r2SCAN+rVV10 predicts that Co/Mo(211) (single adatom) (remark: functionals disagree on its spin; the slab's magnetism may be an artefact) has an adatom–Mo bond length (shortest) at the lowest-barrier diffusion transition state of 2.44 Å, a h_TS of the easiest hop (zero at the clean surface's outermost atom) of 1.21 Å, a Bader charge in the transition state (TS) of the easiest hop of -0.18 e and an absolute Hirshfeld spin moment of the adatom at the saddle point of the easiest hop of 1.95 μB.